Calculated properties

[DD-RSH-CAM] Dy2O3 (Ia-3), Bi on Dy's site, on the 8a site with 6 O neighbours at a mean 2.28 Å: distance from the Bi atom to its nearest neighbour, O (charge +2) = 2.09 Å, displacement of the Bi atom from the lattice site (charge +2) = 0.00 Å, distance from the Bi atom to its nearest neighbour, O (charge 0) = 2.33 Å, displacement of the Bi atom from the lattice site (charge 0) = 0.00 Å, distance from the Bi atom to its nearest neighbour, O (charge -2) = 2.30 Å, displacement of the Bi atom from the lattice site (charge -2) = 0.74 Å
[DD-RSH-CAM] WO3 (P21/c), Bi on W's site: distance from the Bi atom to its nearest neighbour, O (charge -3) = 2.13 Å, displacement of the Bi atom from the lattice site (charge -3) = 0.11 Å
[HSE06] zircon-type hafnium silicate, Bi substitutional on Si: distance from the Bi atom to its nearest neighbour, O (charge +1) = 1.90 Å, displacement of the Bi atom from the lattice site (charge +1) = 0.13 Å, distance from the Bi atom to its nearest neighbour, O (charge 0) = 2.00 Å, displacement of the Bi atom from the lattice site (charge 0) = 0.48 Å, distance from the Bi atom to its nearest neighbour, O (charge -1) = 2.08 Å, displacement of the Bi atom from the lattice site (charge -1) = 0.61 Å